DFT results

When Zn$_{4}$NiAu (space group P4/mmm, no. 123) is calculated with HSE, the V/N is 14.1 A^3/atom.
When MgZn3Se4 (space group P3m1) (on the lattice of MgZn3S4) is calculated with GW (G0W0@r2SCAN), the calculated direct band gap is 3.550 eV.
We ran GGA-PBEsol on Sn$_{4}$Te$_{3}$Se (space group C2, no. 5) and found that its density of electronic states g(E) within roughly 0.2 eV on either side of the Fermi level is 0.467 states/eV per atom.
When RbKCd2As2 (space group C2/m) is calculated with optB88-vdW, the V/N is 30.7 A^3/atom.